Computed values

Formula & System & Theory & Si-Sn distance at the transition state (a bond that the reaction forms) [Å] & Si-Cl distance at the transition state (a bond that the reaction forms) [Å] & Sn-Cl distance at the transition state (a bond that the reaction breaks) [Å] & Lower bound on the transition state's imaginary frequency [cm-1] \\
\hline
Cl-covered Ge(001)-2×1 & reaction SiH2(g) + Cl* → SiH2Cl* (insertion in a surface bond) at a surface Sn atom next to Ge, 2.56 nm² cell & r2SCAN+rVV10 & 2.59 & 2.98 & 3.00 & 27 \\